First-principles data

In2GaScN4 (space group Pm); DFT-r2SCAN; static dielectric constant 11.9